[r²SCAN+rVV10] amorphous Al2O3 with 7.2 OH groups/nm², O atom (in C2H4O; bonded to C, and to 2 Al of the surface) of reacted MeCHO (bonded to the surface, from which H2O came loose), surface concentration Γ = 0.90 nm⁻² (remark: one small patch, and a learned potential made the glass; the surface is metastable, as it has a lower form; other products may be lower): bond length O-C = 1.45 Å, shortest bond length O-Al (to the surface) = 1.89 Å, longest bond length O-Al (to the surface) = 2.01 Å, height above the adsorbate-free surface's top heavy atom = -2.4 Å
[HISS] cubic diamond (C), substitutional Hg atom (Hg_{C}), overall spin moment 2 μB when the defect charge is 0, 1 μB when it is -1 (remark: the spin is unsure; such values missed their lab check): vertical emission energy if radiative (electron capture at charge 0) = 2.78 eV, vertical photoionization energy (electron release from charge -1) = 3.09 eV, vertical emission energy if radiative (hole capture at charge -1) = 2.93 eV, vertical photoionization energy (hole release from charge 0) = 3.24 eV
[rev-vdW-DF2 on r²SCAN+rVV10 geometries] glassy SiO_x at x = 1.75 (Si40O70 structural model), reaction Si-O + HF → Si-F + H-O of one molecule with one Si-O bond, one typical bond, r = 1.62 Å, θ(Si–O–Si) = 125°, nearest neighbors of attacked Si: 4 O, of leaving O: 2 Si (remark: not checked against measurements; the glass is a bond-switching model): energy of the molecule beside the bond before it reacts (relative to the free gas and the empty glass) = -0.39 eV
[HISS] GaN, Ir dopant on a Ga site (Ir_{Ga}), overall spin moment 1 μB when the defect charge is +1, 2 μB when it is 0 (remark: this method missed its lab check): transition level above valence band (+1/0) = 2.13 eV, transition level below conduction band (+1/0) = 1.93 eV
[HISS] m-ZrO2, Re dopant on a Zr site (Re_{Zr}), total spin moment of 2 μB in the -1 charge state and 1 μB in the -2 charge state, with a metastable structure in the -1 charge state (remark: one charge is never the lowest (negative U); the spin is unsure; this method missed its lab check): transition level above valence band (-1/-2) = 5.81 eV, transition level below conduction band (-1/-2) = 0.33 eV
[DFT (PBEsol)] NiSi2 in Fm-3m, jump of one host Si atom into a neighboring Si vacancy, 2.69 Å jump with fractional vector 0, 0, 0.5 (remark: not checked against measurements; the real crystal may never be dilute in its defects): energy barrier = 1.23 eV
[HSE06 ΔSCF on r²SCAN+rVV10 geometries] amorphous HfO2 with 6.7 OH groups/nm², surface Hf atom (bonded to 6 O, and to N of the adsorbate; 3.3 Å below the adsorbate-free surface's top heavy atom) beside intact adsorbed 1,2,4-triazole, surface concentration Γ = 0.84 nm⁻² (remark: its lab check passed, but had no case like this; one small patch, and a learned potential made the glass; less sure for a transition metal in a compound): core-level Hf 4f7/2 binding-energy shift (relative to the substrate's own line) = 0.31 eV
[harmonic transition-state theory on rev-vdW-DF2] the reaction HF* → F* + H* on Ru(0001) precovered with 3.9 CO per nm², 1.02 nm² cell (remark: this method missed its lab check on clean surfaces' barriers; any barrier to entering the layer is left out): log10 of the reaction probability per collision from the gas (300 °C, if the layer doesn't block it) = -2.4
[rev-vdW-DF2//r²SCAN+rVV10] H/Si(100)-(2×1) at one H per dimer atom, reaction hexyne → C6H10* (in which the surface's Si-Si bond parts; hexyne = 3-hexyne), surface cell area 1.18 nm² (remark: not checked against measurements): reaction energy (from the separated reactants to the adsorbed products) = -1.82 eV
[ωB97M(2)//PBE0-D3(BJ)] gas-phase reaction ReO3(OtBu) → ReO3 + OtBu (remark: not checked against measurements): bond dissociation enthalpy at 298 K = 426.6 kJ/mol
[RPBE on r²SCAN+rVV10 geometries] ferroelectric o-phase (Pca21) Hf0.5Zr0.5O2 (001) layer between two grounded Zr-terminated ZrB2 (0001) contacts, idealized single-domain stack with sharp interfaces, ordered alloy film of 8 cation planes, its in-plane lattice imposed on ZrB2 (AlB2 prototype), polarization taken as the change from cubic fluorite (remark: the same calculation in HSE06 missed its lab check; the film became distorted at an interface): electron barrier (interface that the polarization points away from) = 0.79 eV, electron barrier (interface that the polarization points toward) = 0.42 eV, hole barrier (interface that the polarization points away from) = 3.35 eV, hole barrier (interface that the polarization points toward) = 3.72 eV
[harmonic transition-state theory on RPBE//rev-vdW-DF2] the reaction Ta((CH3)3CN)(N(CH3)2)(NH2)* → Ta((CH3)3CN)(N(CH3)2)* + NH2* on N-terminated ε-TaN(10-11): log10 of the forward rate constant in s⁻¹ (200 °C) = 4.7, log10 of the forward rate constant in s⁻¹ (300 °C) = 6.2, log10 of the forward rate constant in s⁻¹ (400 °C) = 7.3, log10 of the backward rate constant in s⁻¹ (300 °C, per site at unit coverages) = 5.3
[harmonic transition-state theory on rev-vdW-DF2] reaction Ru(EtCp)* → Ru(cyclo[C(CHCH3)CHCHCHCH])* + H* on Ru/Si-terminated CsCl-type RuSi(110) (remark: this method missed its lab check on barriers): log10 of the forward rate constant in s⁻¹ (200 °C) = 2.7, log10 of the forward rate constant in s⁻¹ (300 °C) = 4.5, log10 of the forward rate constant in s⁻¹ (400 °C) = 5.7, log10 of the backward rate constant in s⁻¹ (300 °C, per site at unit coverages) = 8.5
[r²SCAN with HSE06 band edges] ZrSiO4 in I41/amd, Sn on Zr's site, with the pure elements as reservoirs (remark: not checked against measurements): formation energy with Fermi level in mid gap = 6.71 eV, most stable charge with Fermi level in mid gap = 0.00 e
[RPBE + Boltzmann transport] Cu2SrSi2 in #139 (remark: the same calculation in r2SCAN missed its lab check): phonon-limited resistivity at 295 K (along a) = 12.5 μΩ cm, phonon-limited resistivity at 295 K (along c) = 7.78 μΩ cm, phonon-limited resistivity at 295 K (averaged over directions) = 10.4 μΩ cm
[r²SCAN+rVV10] Hf0.5Zr0.5O2 in the polar orthorhombic Pca2_1 structure with Gd replacing 12.5% and Ti replacing 6.25% of the cations, charge-balanced by vacancies on 3.12% of the O sites, zero external stress, one Hf13Zr13Gd4Ti2O62 SQS supercell, one domain, index 1 for the long axis and 3 for the polar axis, pointing along P relative to fluorite (remark: not checked against measurements; the polar phase is strongly distorted): elastic constant C44 = 74 GPa, elastic constant C55 = 66 GPa, elastic constant C66 = 85 GPa
[r²SCAN (VASP)] GaAs in F-43m, interstitial Na at the antiphase boundary on (110), after sliding sideways from the ideal structure, charge +1 (remark: not checked against measurements): segregation energy (on the lowest site in the fault, negative if bound) = -0.029 eV, segregation energy (on the lowest site near the fault, negative if bound) = -0.091 eV
[HSE06 on r²SCAN geometries] β-Ga2O3 (C2/m) with Mo on 8.33% of the Ga sites (3.2×10²¹ cm⁻³), periodic array of neutral dopants, site beside 6 O, at the undoped r2SCAN lattice, no spin-orbit coupling (remark: not checked against measurements): mean energy of the minority-spin Mo d level in the conduction band (above the valence band edge) = 6.91 eV, bottom of the minority-spin Mo d level in the conduction band (above the valence band edge) = 6.57 eV, top of the minority-spin Mo d level in the conduction band (above the valence band edge) = 7.17 eV, filling of the minority-spin Mo d level in the conduction band = 0.0 %, share on Mo of the minority-spin Mo d level in the conduction band = 74 %
[r²SCAN-D4//ωB97X-D3(BJ)] the gas-phase dissociative ionization e⁻ + InCl2(NH3) → InCl2 + NH3⁺ + 2 e⁻ (remark: not checked against measurements): thermochemical threshold energy at 0 K = 10.85 eV
[PBEsol on r²SCAN+rVV10 geometries] LaLuO3 perovskite, biaxially strained (001) film, ε = +3%, space group P21/m, pseudo-cubic frame with a ≤ b (remark: not checked against measurements): mean Born effective charge of La along a = 4.30 e, mean Born effective charge of La along b = 3.75 e, mean Born effective charge of La along c = 4.26 e, mean Born effective charge of Lu along a = 3.77 e, mean Born effective charge of Lu along b = 3.79 e, mean Born effective charge of Lu along c = 3.88 e
[DFT (r2SCAN)] β1-Ni3Si (remark: not checked against measurements): squared Drude plasma energy = 3.88 eV²
[r²SCAN-D4//ωB97X-D3(BJ)] the gas-phase protolysis Zn(C2H5)2 + (CH3)2NNH2 → Zn(CH3N(CH3)NH)(C2H5) + C2H6: reaction enthalpy at 298 K = -53.6 kJ/mol
[HSE06-D3(BJ)//r²SCAN+rVV10] β-Si3N4(0001) slab capped with 6.0 OH/nm² and 6.0 NH/nm², etch step (*N)2(*NH)Si(OH) + H2O(g) → (*N)(*NH)Si(OH)2 + *NH (H2O breaking the Si-N back bond (to *N)), cell area 1.50 nm² (remark: r2SCAN+rVV10 missed its lab check on barriers; the surface is metastable, as it has a lower form): activation barrier (from the adsorbed state) = 2.04 eV, transition-state energy (relative to the separated reactants) = 1.46 eV, reverse barrier = 0.85 eV
[RPBE] TiSi2 in #70, Cr dopant on a Ti site (Cr_{Ti}), cell axes in order of increasing length a, b, c (remark: not checked against measurements): formation energy relative to that of Cr's most stable site (extreme Ti-rich limit, where a native defect costs no energy) = 0.00 eV, formation energy relative to that of Cr's most stable site (extreme Si-rich limit, where a native defect costs no energy) = 0.00 eV, formation energy relative to that of Cr's most stable site (chemical potentials midway between their two extremes) = 0.00 eV
[harmonic transition-state theory on rev-vdW-DF2] the reaction SiIOC(CH3)(CHC(CH3)(O))* → SiOC(CH3)(CHC(CH3)(O))* + I* on Si-terminated CoSi2(111) (remark: this method missed its lab check on barriers): log10 of the forward rate constant in s⁻¹ (200 °C) = 6.1, log10 of the forward rate constant in s⁻¹ (300 °C) = 7.2, log10 of the forward rate constant in s⁻¹ (400 °C) = 8.0, log10 of the backward rate constant in s⁻¹ (300 °C, per site at unit coverages) = 6.2
[transition-state theory on r²SCAN+rVV10] clean W(110) surface, reaction MoO2(acac)2 → C10H13MoO6* + H* (by C-H scission; MoO2(acac)2 = bis(acetylacetonato)dioxomolybdenum) at a full inhibitor layer of aniline (bound by aniline → C6H6N* + ½ H2; 2.0 per nm²), lateral cell area 1.48 nm², under 10 Pa of gas (remark: not checked against measurements; with estimated vibrations): Arrhenius activation energy of the reaction from the adsorbed state (250 °C) = 1.72 eV, log10 of the prefactor of the reaction from the adsorbed state in s⁻¹ (250 °C) = 13.1, log10 of the rate constant of the reaction from the adsorbed state in s⁻¹ (250 °C) = -3.4, log10 of the reverse rate constant in s⁻¹ (250 °C) = -1.3, log10 of the reaction probability per collision (250 °C) = 0.0
[r²SCAN+rVV10//rev-vdW-DF2] the reaction Mo(CH2CHCH2)(CO)* → Mo(CO)* + CH2CHCH2* on Mo(110) (remark: the same calculation in rev-vdW-DF2 missed its lab check): activation barrier from the adsorbed reactant = 0.68 eV
[LAK with a full core hole on r²SCAN geometries] amorphous InGaZnO4 of low density (5.53 g/cm³), O atom (neighbours Ga at 1.85 Å (which has 4 O), Zn at 1.92 Å (4 O), In at 2.14 Å (5 O), Zn at 2.42 Å (3 O); 2.54 Å from the defect) at an O vacancy (charge 0; the missing O was bonded to 1 Ga and 2 Zn; nearest metals Zn at 1.7 Å, Ga at 1.9 Å, Zn at 2.5 Å, Zn at 3.3 Å and Ga at 3.8 Å) (remark: such values missed their lab check; a learned potential made the glass; it may ionize in a larger cell): shift of the onset of the O K-edge absorption (relative to the same atom without the defect) = -0.12 eV, shift of the centroid of the O K-edge absorption (relative to the same atom without the defect) = -0.05 eV
[PBEsol on rescaled r²SCAN geometries] Al2MgO4 in #227, brittle cleavage parallel to the (311) crystallographic plane, spinel structure, a cut that shares one atomic plane's atoms between the two sides, with O outermost on both sides (remark: not checked against measurements; may depend on the slab's thickness): relaxed work of separation (both faces together, in the 1×1 cell) = 3.89 J/m²
[DD-RSH-CAM] cubic BAs in F-43m, interstitial F (remark: a lower state may be missing; this method missed its lab check): highest stable charge = 1 e, lowest stable charge = -1 e
[RPBE//rev-vdW-DF2] (CH3)3CN* → CH3C(CH2)(CH3)N* + H* on the Mo/Si-terminated (110) surface of tetragonal MoSi2 (remark: not checked against measurements): reaction energy (each species adsorbed separately) = 0.68 eV
[PBE0-D3(BJ)//ωB97X-D3(BJ)] PI2⁻ + O dissociation channel of electron attachment to an isolated POI2 molecule (remark: not checked against measurements): thermochemical threshold energy at 0 K = 2.85 eV